{"compound": "Al at the Σ9 (114)[1-10] symmetric tilt grain boundary in bcc Mo", "system": "substituting for Mo, 4.75 solute atoms per nm²", "method": "LAK + Landauer transport", "remark": "the same calculation in r2SCAN missed its lab check on pure metals' clean boundaries; may not be converged", "specific resistance added to the clean boundary's [fΩ m²]": 0.19, "specific resistance [fΩ m²]": 1.15, "mean electron reflection probability [%]": 57.6, "Landauer conductance per area [×10¹⁵ S/m²]": 0.5018}
{"compound": "amorphous In-Ga-Zn-O (In:Ga:Zn = 1:1:2)", "system": "O atom (bonded to 1 In, 1 Ga and 2 Zn; 2.57 Å from the defect) at an O vacancy holding one H (charge +1; as H on metal; the missing O was bonded to 1 In, 1 Ga and 2 Zn; nearest metals Zn at 1.9 Å, Zn at 1.9 Å, In at 2.3 Å, Ga at 2.9 Å and Ga at 3.6 Å)", "method": "r2SCAN", "remark": "not checked against measurements; a learned potential made the glass; without the cell's charged background, about 0.2 eV higher per unit of positive charge; with the core hole its sign may differ", "initial-state O 1s binding-energy shift (relative to its element's mean in the defect-free film) [eV]": 0.01, "initial-state O 1s binding-energy shift (relative to the same atom without the defect) [eV]": 0.27}
{"compound": "Si(100)-(2×1), with one I on each dimer atom", "system": "etch step (*Si)2(*SiI)SiI + I2(g) → (*Si)(*SiI)SiI2 + *SiI (I2 breaking the Si-Si back bond), 1.18 nm² cell", "method": "transition-state theory on r2SCAN+rVV10", "remark": "this method missed its lab check on barriers; a higher saddle may lie on the way; a lower path may exist; includes the strain of a crowded layer", "log10 of the rate of crossing the barrier in s⁻¹ (from the gas at 1 Torr, per free site, 25 °C)": -44.6, "log10 of the rate of crossing the barrier in s⁻¹ (from the gas at 1 Torr, per free site, 250 °C)": -24.9, "log10 of the rate of crossing the barrier in s⁻¹ (from the gas at 1 Torr, per free site, 600 °C)": -14.4, "log10 of the rate constant of crossing the barrier in s⁻¹ (from the adsorbed state, 25 °C)": -38.6, "log10 of the rate constant of crossing the barrier in s⁻¹ (from the adsorbed state, 250 °C)": -17.0, "log10 of the rate constant of crossing the barrier in s⁻¹ (from the adsorbed state, 600 °C)": -5.6}
{"compound": "CH₃NH* → CH₃* + NH* on Co/Si-terminated CoSi(100)", "method": "harmonic transition-state theory on RPBE//rev-vdW-DF2", "log10 of the forward rate constant in s⁻¹ (200 °C)": -6.3, "log10 of the forward rate constant in s⁻¹ (300 °C)": -2.8, "log10 of the forward rate constant in s⁻¹ (400 °C)": -0.4, "log10 of the backward rate constant in s⁻¹ (300 °C, per site at unit coverages)": -0.8}
{"compound": "HfCp2Cl2 adsorbed on β-Si3N4(0001) with 6.0 F and 6.0 NH per nm²", "system": "coverage 0.67 per nm², intact", "method": "r2SCAN+rVV10", "net Bader charge on the adsorbate [e]": 0.05, "vacuum level shift on adsorption [eV]": -0.27}
{"compound": "Y2B3C2", "space_group": "Cmmm", "system": "r2SCAN structure, axes a < c < b", "method": "r2SCAN + Boltzmann transport with a constant mean free path", "remark": "not checked against measurements", "transverse orbital magnetoresistance Δρ/ρ (averaged over three axes, with field times mean free path at 100 T nm) [%]": 0.92, "transverse orbital magnetoresistance Δρ/ρ (averaged over three axes, with field times mean free path at 1000 T nm) [%]": 32, "longitudinal orbital magnetoresistance Δρ/ρ (averaged over three axes, with field times mean free path at 100 T nm) [%]": 0.49, "longitudinal orbital magnetoresistance Δρ/ρ (averaged over three axes, with field times mean free path at 1000 T nm) [%]": 11}
{"compound": "C₂H₄ overlayer on Ir(211)", "system": "1.09 nm² cell", "method": "rev-vdW-DF2", "remark": "a forced packing, past saturation", "mean adsorption energy per adsorbate (negative if bound) (7.3 per nm²) [eV]": -1.01, "mean adsorption energy per adsorbate (negative if bound) (8.2 per nm²) [eV]": -0.54}
{"compound": "SiO on Ru(0001)", "method": "optB88-vdW//rev-vdW-DF2", "remark": "the same calculation in rev-vdW-DF2 missed its lab check on binding energies", "harmonic free energy of adsorption at 10 Pa (200 °C) [eV]": -1.46, "harmonic free energy of adsorption at 10 Pa (300 °C) [eV]": -1.21, "harmonic free energy of adsorption at 10 Pa (400 °C) [eV]": -0.97}
{"compound": "the aqueous oxidation of the Si-P bond of SiH2(OH)-PH2 (a cluster model of phosphorus-doped silicon) by H2O2", "system": "3 further explicit waters, etchant at 1 mol/L, multistep oxidation", "method": "B3LYP-D4/C-PCM", "remark": "this method missed its lab check; leaves out a competing branch in which the oxidant splits", "Gibbs energy rise at 25 °C (between the two points that set ωB97M-V's barrier) [kJ/mol]": 85.0}
{"compound": "the gas-phase ligand exchange MoF6 + Si2H6 → MoHF5 + SiH3SiH2F", "method": "PW6B95-D3(BJ)//ωB97X-D3(BJ)", "remark": "not checked against measurements", "reaction enthalpy at 298 K [kJ/mol]": -2.1}
{"compound": "a free-standing (011) film of 3 cation layers cut from antipolar orthorhombic (Pbca) ZrO2", "system": "indexed on a 10.1 × 5.3 × 5.1 Å cell, bare", "method": "r2SCAN+rVV10", "remark": "not checked against measurements; the film left that phase as it relaxed, and what it became depends on the search; the k-mesh can miss a band edge", "ionisation energy (mean of both faces) [eV]": 7.17, "electron affinity (mean of both faces) [eV]": 2.85, "theoretical band gap (counting any surface states) [eV]": 4.31}
{"compound": "low-density a-InGaZnO₄ model with ρ = 5.53 g·cm⁻³", "system": "O atom (bonded to 1 In and 2 Ga; to 1 In, 2 Ga and 1 Zn without the defect; 3.93 Å from the defect) at interstitial H (charge -1; as H on metal; nearest metals Ga at 1.7 Å, Zn at 1.8 Å, Zn at 2.1 Å, Zn at 3.3 Å and Ga at 3.7 Å)", "method": "LAK on r2SCAN geometries", "remark": "such values missed their lab check; a learned potential made the glass; usually not the lowest form at this charge; includes a lasting rearrangement of the glass", "quadrupole coupling C_Q of ¹⁷O [MHz]": 3.41}
{"compound": "bare m-HfO₂(-111) surface", "system": "N atom (bonded to 2 C and Hf) of intact adsorbed HfCp(NMe2)3, coverage 0.76 per nm²", "method": "HSE06 ΔSCF on r2SCAN+rVV10 geometries", "remark": "not checked against measurements", "core-level N 1s binding-energy shift (relative to N bonded to 2 C and Hf in gaseous HfCp(NMe2)3) [eV]": -0.53}
{"compound": "quartz (SiO₂)", "space_group": "P3₂21, No. 154", "system": "bismuth dopant on a silicon site", "method": "r2SCAN", "unpaired electrons (charge +1)": 0.0, "unpaired electrons (charge 0)": 1, "unpaired electrons (charge -1)": 0.0, "unpaired electrons (charge -3)": 0.0}
{"compound": "clean W(110) surface", "system": "Si atom (bonded to N and 3 C; one of 2 alike) of intact adsorbed SiMe3(NHSiMe3), coverage 0.88 per nm²", "method": "RPBE ΔSCF on r2SCAN+rVV10 geometries", "remark": "its lab check passed, but had no case like this; at best metastable, as a reacted form is lower", "core-level Si 2p3/2 binding energy (from the Fermi level, calibrated to one measured line) [eV]": 101.14}
{"compound": "amorphous In-Ga-Zn-O (In:Ga:Zn = 3:1:1)", "system": "In atom (with a share of the trapped electrons; neighbours O at 2.08, 2.11 and 2.14 Å; nearest metal In at 2.76 Å; 1.56 Å from the defect) at an O vacancy holding one H (charge -1; as H on metal; the missing O was bonded to 2 In and 1 Zn; nearest metals In at 1.6 Å, In at 2.1 Å, In at 2.2 Å, Zn at 2.6 Å and Zn at 3.1 Å)", "method": "HSE06 ΔSCF on r2SCAN geometries", "remark": "not checked against measurements; a learned potential made the glass; it may ionize in a larger cell; metals trap two of the electrons, and in HSE06 such forms are almost never as stable as charge +1; without the cell's charged background, about 0.2 eV higher per unit of positive charge", "core-level In 3d binding-energy shift (relative to its element's mean in the defect-free film) [eV]": -0.65}
{"compound": "TiCl₄ adsorbate on a clean NiAl(110) substrate", "system": "coverage 1.08 per nm², intact", "method": "rev-vdW-DF2", "shortest bond from adsorbate Ti to surface Ni [Å]": 2.26}
{"compound": "gaseous Ti(SH)4", "system": "name: tetrakis(sulfanyl)titanium", "method": "CCSD(T)//ωB97X-D3(BJ)", "remark": "not checked against measurements", "vertical ionization energy [eV]": 9.79, "adiabatic ionization energy [eV]": 9.13, "vertical electron affinity [eV]": 1.78}
{"compound": "beta-Ga₂O₃", "space_group": "C2/m, No. 12", "system": "vacancy-vacancy pair (V_O–V_O), on the O site with 3 Ga neighbours at a mean 1.91 Å and the O site with 4 Ga neighbours at a mean 2.01 Å, net spin 1 μB at charge +3 and 0 μB at charge +2, in a metastable form at charge +2", "method": "HISS", "remark": "one charge is never the lowest (negative U); the pair isn't bound at some charges", "mass-weighted displacement ΔQ between the charge states (+3/+2) [amu^½ Å]": 5.16, "largest displacement of an atom between the charge states (+3/+2) [Å]": 0.52}
{"compound": "F⁻-mediated splitting of SiH₃-SnH₃ (SiGeSn model cluster) at its Si–Sn bond under aqueous conditions", "system": "3 further explicit waters, etchant at 1 mol/L, associative path", "method": "LC-ωPBE-D3(BJ)/SMD//B3LYP-D4", "remark": "this method missed its lab check", "Gibbs energy of the reactant complex relative to the separated reactants (25 °C) [kJ/mol]": 32.3, "Gibbs energy of the first transition state relative to the separated reactants (Si-F forms, 25 °C) [kJ/mol]": 66.2, "Gibbs energy of the first intermediate relative to the separated reactants (adduct, 25 °C) [kJ/mol]": 51.7, "Gibbs energy of the second intermediate relative to the separated reactants (with the bond broken and a new group on the center, 25 °C) [kJ/mol]": 57.0, "Gibbs energy of the third intermediate relative to the separated reactants (with the bond broken and a new group on the center, 25 °C) [kJ/mol]": 52.0, "Gibbs energy of the fourth transition state relative to the separated reactants (H transfer, 25 °C) [kJ/mol]": 76.6}
{"compound": "a shorted capacitor of polar (Pca21) ZrO2 (001) between Mo(110) electrodes", "system": "8 cation planes thick, bcc Mo strained to fit the film, abrupt single-domain model, polarization counted from cubic fluorite", "method": "PBEsol with a finer k-mesh on r2SCAN+rVV10 geometries", "remark": "the same calculation in r2SCAN+rVV10 missed its lab check; includes any change in the interface's bonding", "change in the electron barrier on polarization switching (pointing away from the electrode minus toward it) [eV]": 0.17}
{"compound": "the (31-42) twin boundary in WC-type MoP", "method": "RPBE", "remark": "not checked against measurements", "work of separation [J/m²]": 2.28}
{"compound": "amorphous In-Ga-Zn-O (In:Ga:Zn = 1:4:1)", "system": "Ga atom (bonded to 6 O at 1.91 to 2.33 Å), defect-free, quenched sample 1", "method": "r2SCAN", "remark": "such values missed their lab check; a learned potential made the glass", "quadrupole coupling C_Q of ⁷¹Ga [MHz]": -13.5, "field-gradient asymmetry η": 0.85}
{"compound": "Y-substituted wurtzite AlN (16.7% of all cation sites) with neighboring c-plane cation layers filled one by one", "system": "stress-free, Al40Y8N48 cell, single domain", "method": "LDA", "remark": "not checked against measurements", "elastic constant C11 [GPa]": 312, "elastic constant C12 [GPa]": 124, "elastic constant C13 [GPa]": 119, "elastic constant C33 [GPa]": 301, "elastic constant C44 [GPa]": 51}
{"compound": "C54 TiSi₂ with Ti substituted on Si sites at the (113) twin boundary", "system": "one antisite atom per 0.72 nm², with a the shortest axis and c the longest", "method": "r2SCAN", "remark": "not checked against measurements; the fracture surfaces are metastable", "Rice-Wang change in the work of separation per antisite atom (negative if embrittling) (antisite atom left where the cleavage finds it) [eV]": 0.65, "change in the work of separation per area (antisite atom left where the cleavage finds it) [J/m²]": 0.15, "free-surface segregation energy from a substitutional site in bulk TiSi2 (negative if bound) (antisite atom left where the cleavage finds it) [eV]": -1.19}
{"compound": "clean Co(0001) vs. amorphous SiO₂ with 4.1 OH/nm²", "system": "initial uptake of dicarbonyl(methylcyclopentadienyl)(nitrosyl)molybdenum with no inhibitor, precursor at 10 Pa", "method": "transition-state theory on r2SCAN+rVV10 (no better than guessing on published processes)", "remark": "this method missed its lab check on sticking probabilities; first steps on ideal surfaces, not a film's selectivity; one patch of a glass that a learned potential made; the slab has a lower form; this approach missed its lab check on selectivity; uptake on Co(0001) may be too high", "log10 of the uptake rate on Co(0001) over that on SiO2 (150 °C)": 13.4, "log10 of the uptake rate on Co(0001) over that on SiO2 (250 °C)": 11.8, "log10 of the uptake rate on Co(0001) over that on SiO2 (350 °C)": 10.7}
{"compound": "CH₃OH* → CH₃* + OH* on Ni/Si-terminated NiSi(111)", "method": "harmonic transition-state theory on RPBE//rev-vdW-DF2", "log10 of the forward rate constant in s⁻¹ (200 °C)": 7.1, "log10 of the forward rate constant in s⁻¹ (300 °C)": 8.4, "log10 of the forward rate constant in s⁻¹ (400 °C)": 9.3, "log10 of the backward rate constant in s⁻¹ (300 °C, per site at unit coverages)": -12.9, "log10 of the reaction probability per collision from the gas (300 °C)": -6.5}
{"compound": "monoclinic (P21/c) Hf0.5Zr0.5O2 with Gd on 12.5% of the cation sites, Ge on 6.25% of the cation sites and compensating vacancies on 3.12% of the O sites", "system": "stress-free, one quasi-random Hf13Zr13Gd4Ge2O62 cell", "method": "HSE06 on r2SCAN+rVV10 geometries", "remark": "not checked against measurements; 4f levels left out", "theoretical band gap (counting any defect levels) [eV]": 5.18}
{"compound": "interstitial Ti in amorphous Cu₅₀Ta₅₀", "system": "relaxed from the largest voids, mean over sites", "method": "PBEsol on r2SCAN geometries", "remark": "not checked against measurements; a learned potential made the glass", "solution energy (against bulk Ti) [eV]": 0.43}
{"compound": "gaseous Ta(OEt)2", "system": "name: diethoxotantalum", "method": "ωB97M-V//ωB97X-D3(BJ)", "remark": "a ground state's spin is unsure; spin-contaminated", "change in the cation's energy on relaxing from the neutral's geometry [eV]": -0.41}
{"compound": "the gas-phase reaction CoCp(CO)(PF3) → CoCp(PF3) + CO", "method": "CCSD(T)//PBE0-D3(BJ)", "bond dissociation enthalpy at 298 K [kJ/mol]": 188.4}
{"compound": "interstitial Mo in amorphous Nb₂O₅", "system": "charge +6, mean over cells", "method": "DD-PBE0 on r2SCAN geometries", "remark": "not checked against measurements; a learned potential made the glass; a saddle is unconfirmed; a lower path may be missing", "barrier to migrate 10 Å from its lowest site [eV]": 4.54}